DFT results

crystal  space group  method  theoretical density [g cm⁻³]  DOS at E<sub>F</sub> [per eV per atom]
Th<sub>2</sub>La  P4/nmm  PBEsol  10.64  1.29